Computed values

indium niobium oxide (InNb3O6) [P-62m] was studied in r2SCAN, where its B0 equals 79 GPa.